| compound | symmetry | system | theory | result |
|---|---|---|---|---|
| tetragonal NiAuIn4 | P4/mmm, tetragonal | - | r²SCAN | lowest optical phonon frequency at Γ (imaginary shown as negative) 74.67 cm^-1 |
| orthorhombic ScNiAl2 | Cmcm, orthorhombic | - | PET-OMat-S (machine-learned potential) | formation energy from the elements -0.65 eV atom⁻¹ |
| orthorhombic PbGe2 | Imm2, orthorhombic | - | r²SCAN | mean density of states in a window of roughly ±0.2 eV centred on E_F 0.107 states/eV per atom |
| trigonal Ga9NAs8 | P31m, trigonal | biaxially strained by +2.4% in the (10-10) plane, cell otherwise fixed | PBEsol | energy relative to the unstrained structure 13.01 meV per atom; mean in-plane stress σ_∥ (positive = tensile) 3.921 GPa |
| tetragonal Ir5Ru3 | P4/mmm, tetragonal | - | PBEsol | calculated VBM–CBM gap 0.00 eV |
| orthorhombic NiAgCu3 | Imm2, orthorhombic | - | r²SCAN | cell parameter a 2.706 Å; b-axis lattice constant 3.291 Å; c-axis lattice parameter 13.94 Å; theoretical density 9.557 g/cm3; mean NN distance 2.505 Å; shortest Ag nearest-neighbour distance 2.662 Å |
| trigonal In2AlP3 | P-3m1, trigonal | under biaxial strain of -3% in the (0001) plane | LDA | mean density of states in a window of roughly ±0.2 eV centred on E_F 0.503 states/eV per atom |
| Ag2CdGeSe3Te | Cm | +1.6% biaxial strain in the (010) plane, other dimensions held | HSEsol | calculated VBM–CBM gap 0.58 eV |